Computed values

We ran transition-state theory on rev-vdW-DF2//r2SCAN+rVV10 (no better than guessing on published processes) on the initial uptake of tetrakis(ethylmethylamido)hafnium after the inhibitor butanal (100 Pa; a full layer wherever it stays) on bare W(110) versus amorphous SiO2 with 4.1 OH per nm² (precursor at 10 Pa) (remark: this method missed its lab check on sticking probabilities; first steps on ideal surfaces, not a film's selectivity; one patch of a glass that a learned potential made; the slab has a lower form; this approach missed its lab check on selectivity; uptake on SiO2 may be too high; uptake on W(110) may be too high) and found that its log10 of the ratio of the uptake rate on W(110) to that on SiO$_{2}$ at 150 °C is -27.9, its log10 of the ratio of the uptake rate on W(110) to that on SiO$_{2}$ at 250 °C is -24.7 and its log10 of the ratio of the uptake rate on W(110) to that on SiO$_{2}$ at 350 °C is -22.5.